Computed values

With DFT (r2SCAN), we obtain for shcherbinaite (V2O5) (+1.5% shear strain between [010] and [100]) (remark: doubtful: two programs disagree under PBEsol) a shortest V–neighbor distance in the first coordination shell of 1.573 Å.
With DFT (r2SCAN), we obtain for tetragonal scheelite BiVO4 (+3% biaxial strain in the (110) plane, other dimensions held) (remark: doubtful: two programs disagree under PBEsol) a shortest V–neighbor distance in the first coordination shell of 1.682 Å.